Simulation summary

[DFT-r2SCAN] bixbyite In2O3 (Ia-3), Y on In's site, C2-symmetric In site, charge +2: distance from Y to O (the 2 nearest O) = 2.20 Å, stretching force constant between Y and O (the 2 nearest O) = 7.3 eV/Å², distance from Y to O (the 3rd to 4th nearest O) = 2.22 Å, stretching force constant between Y and O (the 3rd to 4th nearest O) = 5.8 eV/Å², distance from Y to O (the 5th to 6th nearest O) = 2.23 Å, stretching force constant between Y and O (the 5th to 6th nearest O) = 7.1 eV/Å²